DFT results

## antiperovskite HLi3Se, (111) in-plane biaxial strain of +1%
HSE06 results
calculated VBM–CBM gap: 4.43 eV

## ordered Hf0.5Zr0.5O2 in I4_1/a, #88, (001) in-plane biaxial strain of +0.5%
r2SCAN results
strain-induced change in total energy: 0.856 meV per atom
average in-plane stress (tensile positive): 2.955 GPa

## ZrTiMoCo in P4mm
PBEsol results
E_form: -0.18 eV atom⁻¹

## AsS2SnY4 in P2/m, #10
r2SCAN results
D_calc: 5.219 g/cm^3
average distance from each atom to its closest neighbor: 2.873 angstrom
cell parameter a: 7.081 angstrom
b-axis length: 4.099 angstrom
unit-cell parameter c: 7.137 angstrom
interaxial angle β in the conventional cell: 109.6 degrees

## TaMo2O8 in P-3m1
LAK results
reflectance at 589 nm: 5.237 %
index of refraction at 589 nm: 1.560
optical extinction coefficient at a wavelength of 589 nm: 0.175
index of refraction at 193 nm: 1.990
optical extinction coefficient at a wavelength of 193 nm: 1.107

## Au2GaMg2 in P4/mbm, #127
PET-MAD-S 1.6 (machine-learned potential) results
frequency of the lowest Γ-point optical mode (negative values denote imaginary frequencies): -34.98 cm-1

## La2ZrSn2 in Immm
HSE06 results
mean atomic volume: 30.4 Å³/atom

## NiPdZn10 in Imm2, #44
r2SCAN results
mean atomic volume: 13.5 Å³/atom

## antiferrodistortive O3SrTi, (001) in-plane biaxial strain of -1%
MACE-MPA-0 (machine-learned potential) results
strain-induced change in total energy: 2.351 meV per atom
average in-plane stress (tensile positive): -3.101 GPa

## Ge2Pu in P6/mmm, #191
HSE06 results
remark: not the ground state; doubtful: the cell isn't fully relaxed
frequency of the lowest Γ-point optical mode (negative values denote imaginary frequencies): 67.56 cm-1

## Co3CuNbTa in R3m, #160
HSEsol results
remark: doubtful: a missing or small moment may come from starting with too little spin, or none
mean atomic volume: 12.3 Å³/atom

## Hg2Se3Zn in P-3m1, #164
LDA results
E_form: -0.21 eV atom⁻¹